Calculated properties

formula & space group & method & result \\
\hline
Ni3AgCu2Al2 & R3m & r²SCAN & density 7.862 g cm⁻³; mean NN distance 2.430 angstrom; lattice parameter a 4.088 angstrom; cell length c 20.36 angstrom; average nearest-neighbor distance at the 14-coordinate Al site 2.685 angstrom \\
BrC$_{3}$F$_{3}$N$_{2}$S$_{3}$ & #11 & r2SCAN+D3(BJ) & density 2.252 g cm⁻³; mean NN distance 1.461 angstrom; lattice parameter a 7.053 angstrom; b lattice parameter 7.026 angstrom; cell length c 8.854 angstrom; lattice parameter β (conventional cell) 93.25 degrees \\